Calculated properties

formula  case  method  remark  O K-edge onset energy (σ = 0.25 Mb) [eV]  center of gravity of the O K-edge absorption from 528 to 548 eV [eV]  location of the 1st of 4 maxima in the O K-edge absorption cross-section [eV]  O K-edge XAS peak position (peak 2 of 4) [eV]  O K-edge photoabsorption peak location (no. 3 of 4) [eV]  O K-edge XANES peak energy (peak 4 of 4) [eV]
amorphous InGaZnO4 of low density (5.24 g/cm³)  O atom (neighbours Ga at 1.91 Å (which has 5 O), In at 2.03 Å (5 O), In at 2.15 Å (7 O), In at 2.51 Å (6 O)), defect-free, quenched sample 2, 1 eV broadening, energy scale calibrated to ZnO's measured peak  r2SCAN with a full core hole  such values missed their lab check; a learned potential made the glass  531.37  538.64  534.3  536.4  540.6  544.5